- an adlayer of CHC on Si-terminated IrSi(011) (axes b < a < c), 1.57 nm² cell: rev-vdW-DF2 (remark: the surface itself rearranges) surface work function at 5.1 adsorbates/nm² 4.13 eV, average Bader charge per adsorbate at a coverage of 5.1 nm⁻² -1.08 e, surface work function at 7.6 adsorbates/nm² 3.85 eV, average Bader charge per adsorbate at a coverage of 7.6 nm⁻² -0.86 e, surface work function at 12.1 adsorbates/nm² 3.72 eV, average Bader charge per adsorbate at a coverage of 12.1 nm⁻² -0.97 e
- pseudomorphic osmium on ruthenium (0001), 2 monolayers: r2SCAN+rVV10 WF 5.42 eV, minimum first-layer–substrate Ru distance 2.65 Å, Bader partial charge per atom in the first layer 0.06 e, absolute Hirshfeld spin moment per atom of the top layer 0.00 μB, top-layer d-band centroid relative to the Fermi energy -1.84 eV